First-principles data

According to r2SCAN+rVV10, an isolated slab with 6 metal-atom layers built from bulk antipolar Pbca Hf0.5Zr0.5O2 in the (010) orientation (indexed on a 10.0 × 5.2 × 5.1 Å cell, Hf and Zr in alternate planes, with 2 × (O replaced by NH) on each face per 51 Å² cell) (remark: not checked against measurements) has a surface stress along the cell's 5.06 Å edge (positive if tensile) of -3.05 N/m, a surface stress perpendicular to the cell's 5.06 Å edge (positive if tensile) of -4.88 N/m and a magnitude of the shear surface stress along the cell's 5.06 Å edge of 0.19 N/m.